At the r2SCAN level, an O atom (bonded to 2 In and 1 Ga; to 2 In, 1 Ga and 1 Zn without the defect; 2.31 Å from the defect) at an O vacancy (charge +2; the missing O was bonded to 2 In and 1 Ga; nearest metals In at 2.1 Å, In at 2.3 Å, Ga at 2.7 Å, Ga at 3.3 Å and Ga at 3.9 Å) in amorphous InGaZnO4 of low density (4.75 g/cm³) (remark: not checked against measurements; a learned potential made the glass; without the cell's charged background, about 0.2 eV higher per unit of positive charge; with the core hole its sign may differ) shows an O 1s binding energy shift in the initial-state approximation, relative to the O mean in the pristine film of 0.23 eV and an initial-state chemical shift of the O 1s XPS binding energy from the same atom's defect-free value of 0.11 eV. At the r2SCAN level, an O atom (bonded to 1 In, 1 Ga and 1 Zn; 3.29 Å from the defect) at an O vacancy (charge +2; the missing O was bonded to 1 Ga and 2 Zn; nearest metals Zn at 1.9 Å, Zn at 2.1 Å, Ga at 2.6 Å, Ga at 3.1 Å and Zn at 3.2 Å) in amorphous In-Ga-Zn oxide (In:Ga:Zn = 1:1:2) (remark: not checked against measurements; a learned potential made the glass; without the cell's charged background, about 0.2 eV higher per unit of positive charge; with the core hole its sign may differ) shows an O 1s binding energy shift in the initial-state approximation, relative to the O mean in the pristine film of 0.20 eV and an initial-state chemical shift of the O 1s XPS binding energy from the same atom's defect-free value of 0.24 eV. According to r2SCAN, an O atom (bonded to 4 In; 3.40 Å from the defect) at an O vacancy (charge 0; the missing O was bonded to 3 In; nearest metals In at 1.5 Å, In at 1.8 Å, In at 3.0 Å, In at 3.6 Å and In at 3.7 Å) in amorphous In2O3 (remark: not checked against measurements; a learned potential made the glass; with the core hole its sign may differ) has an O 1s binding energy shift in the initial-state approximation, relative to the O mean in the pristine film of -0.07 eV and an initial-state chemical shift of the O 1s XPS binding energy from the same atom's defect-free value of -0.16 eV. At the r2SCAN level, an O atom (bonded to 1 Ga and 3 Zn; 2.68 Å from the defect) at an O vacancy holding one H (charge -1; as H on metal; the missing O was bonded to 3 Ga; nearest metals Ga at 1.8 Å, Ga at 1.9 Å, Ga at 2.3 Å, Zn at 3.1 Å and Zn at 3.2 Å) in amorphous Ga-Zn-O with Ga:Zn = 1:1 (remark: not checked against measurements; a learned potential made the glass; metals trap two of the electrons, and in HSE06 such forms are almost never as stable as charge +1; without the cell's charged background, about 0.2 eV higher per unit of positive charge; with the core hole its sign may differ) shows an O 1s binding energy shift in the initial-state approximation, relative to the O mean in the pristine film of -0.23 eV and an initial-state chemical shift of the O 1s XPS binding energy from the same atom's defect-free value of -0.13 eV.